First-principles data

PBEsol ΔSCF on r²SCAN+rVV10 geometries run on clean (0001) surface of β-Si₃N₄, surface N atom (bonded to 2 Si, and to Zr of the adsorbate; 0.3 Å below the adsorbate-free surface's top heavy atom; one of 3 alike) beside intact adsorbed ZrCp(NMe2)3, at a coverage of 0.67/nm² (remark: its lab check passed, but had no case like this; the surface is metastable, as it has a lower form; partly dissociated, with a bond stretched by over 18%) finished: core-level N 1s binding energy (from the vacuum level of the adsorbate-free surface, calibrated to one measured line) = 402.18 eV, core-level N 1s binding-energy shift (relative to the substrate's own line) = -0.63 eV